When the reaction ZrCl* + 3 F* → Zr vacancy + ZrF3Cl(g) at a top Zr atom (originally bonded to 6 F; already out on the surface, 6.4 Å from its lattice site) on fluorine-terminated m-ZrO2(-111) with a F surface density of 18.0 nm⁻² (reconstructed surface, 1.33 nm² cell) is calculated with r2SCAN+rVV10 (remark: not checked against measurements; the surface has many rebuilt forms, and lower ones may exist; the surface is metastable, as it has a lower form), the E_des of the etch product is 2.50 eV.